First-principles data

compound, method, result
"TiC on 1.8 nm HfO2 and 0.7 nm SiO2, oxygen plane with 3 vacant, contact plane with 4 vacant, second plane with 3 N and 1 O", drift-diffusion with the PBEsol/HSE06 barrier, threshold voltage V_th -0.197 V; channel sheet density N_s 14.5 10¹²/cm²
"TiN/HfO2 (1.8 nm)/SiO2 (0.4 nm) stack with 1 Sc in the cap plane, 3 N in the O plane and 4 Ru in the contact plane", VASP (PBE), threshold voltage V_th 0.776 V; log10 of the gate leakage J_leak -5.67 A/cm²; channel sheet density N_s 0.0689 10¹²/cm²; effective work function (EWF) 4.97 eV
"TaC on a 2.1 nm/0.5 nm HfO2/SiO2 gate dielectric (3 O-plane N, 2 contact-plane Ru)", our DFT code (LDA), threshold voltage V_th 0.0907 V; log10 of the gate leakage J_leak -3.12 A/cm²; effective work function (EWF) 4.29 eV; interface separation work (W_sep) 6.85 J/m²
WC/HfO2 (2.3 nm)/SiO2 (0.7 nm) with 3 N in the oxygen plane, drift-diffusion with the PBEsol/HSE06 barrier, threshold voltage V_th 0.122 V